According to HSE06, an Al atom (bonded to 5 O at 1.74 to 2.08 Å; 5.2 Å into the amorphous Al2O3 from the interface) in a stack of Al2O3/As-terminated GaAs(001) (remark: one small model of the interface) has a ground-state intrinsic atomic orbital (IAO) charge on the aluminum atom of 1.35 e.
According to PBEsol on r2SCAN+rVV10 geometries, B in place of Hf at the 180° domain wall on (010) in polar orthorhombic (Pca21) Hf0.5Zr0.5O2 (with the tetragonal pattern reversed and the polar layers in register, which is locally Pbca, cations ordered in planes that alternate along c, charge -1, defect at (0, 0, 0) of the non-polar parent's cell, one defect per 53 Å² of wall, wall moving with oxygen crossing the cation plane) (remark: not checked against measurements) has an intrinsic domain-wall motion barrier (no defect) for the same wall area of 0.729 eV.
According to ωB97M-V//ωB97X-D3(BJ), the gas-phase dissociation Si(iBu)F3⁻ → SiF3⁻ + iBu (remark: not checked against measurements; the ion is at best metastable; a dipole-bound anion wouldn't show in this basis) has a ΔE_diss(0 K) of 0.89 eV.
At the HSE06 ΔSCF on r2SCAN geometries level, a P atom occupying an O lattice site (P_O) in monoclinic hafnium(IV) oxide (P21/c) (charge -1, on the O site with 3 Hf at 2.04 to 2.14 Å, atom: O with 3 Hf at 2.07 to 2.16 Å and 1 O at 2.67 Å, 2.7 Å from the defect) (remark: such values missed their lab check) shows a ΔEB(O 1s) relative to the same site in the perfect lattice of -0.65 eV and an O 1s core-level binding energy shift relative to the average over O sites in the perfect crystal of -0.91 eV.